Simulation summary

We ran RPBE on diffusion of the pair of substitutional B and a vacancy on Si sites along the (101) twin boundary in MnP-type NiSi (remark: not checked against measurements) and found that its defect segregation energy, E_seg, from the NiSi bulk to the boundary (negative for attraction) is -0.05 eV.